Computed values

Ba2In2O5 (barium indate) [Pmm2, no. 25] by DFT (r2SCAN) → energy above hull 60 meV/atom, cohesive energy 4.82 eV/atom, density 6.42 g/cm³
RbBe2PH2 [Cmcm, no. 63] by r²SCAN shifted to the HSE06 gap → refractive index at long wavelengths 2.05, electronic permittivity 4.19, refractive index at 589 nm 2.13, birefringence at long wavelengths 0.089, birefringence at 589 nm 0.109, Abbe number 18
Sr2Zn3In [Fmmm, no. 69] by DFT (r2SCAN) → permittivity at 633 nm (ε1) -12, permittivity at 633 nm (ε2) 6.4
TiNb6Pt [Amm2, no. 38] by DFT (r2SCAN) → elastic constant (C11) 270 GPa, elastic constant (C12) 154 GPa, elastic constant (C13) 138 GPa, elastic constant (C22) 247 GPa, elastic constant (C23) 134 GPa, elastic constant (C33) 277 GPa
LiIn2NpBr6 [P21/c, no. 14] by r²SCAN+U → nearest neighbours (Li–Br) 2.75 Å, nearest neighbours (Np–Br) 2.90 Å, nearest neighbours (In–Br) 3.28 Å
C18H14O3 [P-1, no. 2] by r²SCAN+rVV10 → energy above hull 215 meV/atom, cohesive energy 5.28 eV/atom, density 1.50 g/cm³
Y6MnSn2 [P-62m] by DFT (r2SCAN) (remark: metallic, and in good metals electrons carry most of the heat) → bulk over shear modulus 1.58, longitudinal sound speed 4.43 km/s, transverse sound speed 2.60 km/s, mean sound speed 2.88 km/s, Debye temperature 280 K, minimum lattice thermal conductivity 0.57 W/(m K)
Cu(C3H4O3N)2·2H2O [P-1, no. 2] by r²SCAN+rVV10 shifted to the HSE06 gap → refractive index at long wavelengths 1.64, electronic permittivity 2.68, refractive index at 589 nm 1.66, birefringence at long wavelengths 0.379, birefringence at 589 nm 0.406, Abbe number 44